DFT results

At the r2SCAN+rVV10 level, La3ZnN [P4/mbm] shows a states at the Fermi level per eV per atom of its element (La 5d) of 1.03, a states at the Fermi level per eV per atom of its element (La 4f) of 0.082, a states at the Fermi level per eV per atom of its element (Zn 3d) of 0.017 and a states at the Fermi level per eV per atom of its element (N 2p) of 0.047. At the DFT-r2SCAN level, La6Ru2IrAu [R3] shows a states at the Fermi level per eV per atom of its element (La 5d) of 0.47, a states at the Fermi level per eV per atom of its element (La 4f) of 0.050, a states at the Fermi level per eV per atom of its element (Ru 4d) of 0.20, a states at the Fermi level per eV per atom of its element (Ir 5d) of 0.10 and a states at the Fermi level per eV per atom of its element (Au 5d) of 0.029. According to DFT-r2SCAN, Sc4ON3 [Pm-3m, cubic] has a states at the Fermi level per eV per atom of its element (Sc 3d) of 0.28, a states at the Fermi level per eV per atom of its element (O 2p) of 0.029 and a states at the Fermi level per eV per atom of its element (N 2p) of 0.044. At the DFT-r2SCAN level, V4AlSn [Cmmm] shows a states at the Fermi level per eV per atom of its element (V 3d) of 1.11, a states at the Fermi level per eV per atom of its element (Al 3p) of 0.086, a states at the Fermi level per eV per atom of its element (Sn 5s) of 0.021 and a states at the Fermi level per eV per atom of its element (Sn 5p) of 0.061. At the DFT-r2SCAN level, Ir6WV3 [P21/m, monoclinic] shows a states at the Fermi level per eV per atom of its element (V 3d) of 0.75, a states at the Fermi level per eV per atom of its element (W 5d) of 0.66 and a states at the Fermi level per eV per atom of its element (Ir 5d) of 0.41. According to DFT-r2SCAN, AgPdSe4 [P2/m] has a states at the Fermi level per eV per atom of its element (Ag 4d) of 0.20, a states at the Fermi level per eV per atom of its element (Pd 4d) of 0.44 and a states at the Fermi level per eV per atom of its element (Se 4p) of 0.45. At the DFT-r2SCAN level, TiVMoCo [F-43m] shows a states at the Fermi level per eV per atom of its element (Ti 3d) of 0.25, a states at the Fermi level per eV per atom of its element (V 3d) of 0.54, a states at the Fermi level per eV per atom of its element (Mo 4d) of 0.24 and a states at the Fermi level per eV per atom of its element (Co 3d) of 0.23. At the DFT-r2SCAN level, Rh2FeMg [Fm-3m, cubic] shows a states at the Fermi level per eV per atom of its element (Fe 3d) of 0.36 and a states at the Fermi level per eV per atom of its element (Rh 4d) of 0.46. According to DFT-r2SCAN, Ga3InPt4Ba2 [P-4m2, tetragonal] has a states at the Fermi level per eV per atom of its element (Ba 5d) of 0.42, a states at the Fermi level per eV per atom of its element (Pt 5d) of 0.30, a states at the Fermi level per eV per atom of its element (In 5s) of 0.076, a states at the Fermi level per eV per atom of its element (In 5p) of 0.60, a states at the Fermi level per eV per atom of its element (Ga 4s) of 0.094 and a states at the Fermi level per eV per atom of its element (Ga 4p) of 0.44. At the DFT-r2SCAN level, YNi4Zn8 [I4/mmm] shows a states at the Fermi level per eV per atom of its element (Y 4d) of 1.24, a states at the Fermi level per eV per atom of its element (Ni 3d) of 0.58 and a states at the Fermi level per eV per atom of its element (Zn 3d) of 0.014. At the DFT-r2SCAN level, Ca3CuGa3Sn2 [P-62m] shows a states at the Fermi level per eV per atom of its element (Ca 3d) of 0.18, a states at the Fermi level per eV per atom of its element (Cu 3d) of 0.068, a states at the Fermi level per eV per atom of its element (Ga 4s) of 0.066, a states at the Fermi level per eV per atom of its element (Ga 4p) of 0.20, a states at the Fermi level per eV per atom of its element (Sn 5s) of 0.020 and a states at the Fermi level per eV per atom of its element (Sn 5p) of 0.25. At the DFT-r2SCAN level, Al2Ir2Fe2TaTi [P-4m2, tetragonal] shows a states at the Fermi level per eV per atom of its element (Ti 3d) of 0.21, a states at the Fermi level per eV per atom of its element (Ta 5d) of 0.17, a states at the Fermi level per eV per atom of its element (Fe 3d) of 0.45, a states at the Fermi level per eV per atom of its element (Ir 5d) of 0.18 and a states at the Fermi level per eV per atom of its element (Al 3p) of 0.10. At the DFT-r2SCAN level, AuMg8 [I4/mmm, tetragonal] shows a states at the Fermi level per eV per atom of its element (Au 5d) of 0.052. According to DFT-r2SCAN, MnHfSi [Pnma, orthorhombic] has a states at the Fermi level per eV per atom of its element (Hf 5d) of 0.30, a states at the Fermi level per eV per atom of its element (Mn 3d) of 0.32 and a states at the Fermi level per eV per atom of its element (Si 3p) of 0.055. At the DFT-r2SCAN level, ZnPdY [Cmcm, orthorhombic] shows a states at the Fermi level per eV per atom of its element (Y 4d) of 0.81, a states at the Fermi level per eV per atom of its element (Pd 4d) of 0.12 and a states at the Fermi level per eV per atom of its element (Zn 3d) of 0.008. At the DFT-r2SCAN level, GaZn3La [I4mm, tetragonal] shows a states at the Fermi level per eV per atom of its element (La 5d) of 0.86, a states at the Fermi level per eV per atom of its element (La 4f) of 0.083, a states at the Fermi level per eV per atom of its element (Zn 3d) of 0.009, a states at the Fermi level per eV per atom of its element (Ga 4s) of 0.033 and a states at the Fermi level per eV per atom of its element (Ga 4p) of 0.26. According to DFT-r2SCAN, CuRhNiSc [Pmmm, orthorhombic] has a states at the Fermi level per eV per atom of its element (Sc 3d) of 0.33, a states at the Fermi level per eV per atom of its element (Ni 3d) of 0.64, a states at the Fermi level per eV per atom of its element (Rh 4d) of 0.67 and a states at the Fermi level per eV per atom of its element (Cu 3d) of 0.15. At the DFT-r2SCAN level, RhLaP [I41md, tetragonal] shows a states at the Fermi level per eV per atom of its element (La 5d) of 0.38, a states at the Fermi level per eV per atom of its element (La 4f) of 0.067, a states at the Fermi level per eV per atom of its element (Rh 4d) of 0.53 and a states at the Fermi level per eV per atom of its element (P 3p) of 0.38. At the DFT-r2SCAN level, Sn5PtCa3 [P-62m, hexagonal] shows a states at the Fermi level per eV per atom of its element (Ca 3d) of 0.23, a states at the Fermi level per eV per atom of its element (Pt 5d) of 0.37, a states at the Fermi level per eV per atom of its element (Sn 5s) of 0.099 and a states at the Fermi level per eV per atom of its element (Sn 5p) of 0.31. At the DFT-r2SCAN level, GaSr2Ge [P21/m, monoclinic] shows a states at the Fermi level per eV per atom of its element (Sr 4d) of 0.45, a states at the Fermi level per eV per atom of its element (Ga 4s) of 0.010, a states at the Fermi level per eV per atom of its element (Ga 4p) of 0.77, a states at the Fermi level per eV per atom of its element (Ge 4s) of 0.006 and a states at the Fermi level per eV per atom of its element (Ge 4p) of 0.27. According to DFT-r2SCAN, Al2Au3Ag [C2/m, monoclinic] has a states at the Fermi level per eV per atom of its element (Ag 4d) of 0.069, a states at the Fermi level per eV per atom of its element (Au 5d) of 0.064 and a states at the Fermi level per eV per atom of its element (Al 3p) of 0.31. According to DFT-r2SCAN, Co3Zr2Ge [R-3m, rhombohedral] has a states at the Fermi level per eV per atom of its element (Zr 4d) of 0.53, a states at the Fermi level per eV per atom of its element (Co 3d) of 0.67, a states at the Fermi level per eV per atom of its element (Ge 4s) of 0.051 and a states at the Fermi level per eV per atom of its element (Ge 4p) of 0.18. According to DFT-r2SCAN, AuAg5Se3 [P-1, triclinic] has a states at the Fermi level per eV per atom of its element (Ag 4d) of 0.009, a states at the Fermi level per eV per atom of its element (Au 5d) of 0.025 and a states at the Fermi level per eV per atom of its element (Se 4p) of 0.061. At the DFT-r2SCAN level, NiTmP [P63/mmc, hexagonal] shows a states at the Fermi level per eV per atom of its element (Tm 5d) of 0.55, a states at the Fermi level per eV per atom of its element (Ni 3d) of 0.33 and a states at the Fermi level per eV per atom of its element (P 3p) of 0.16.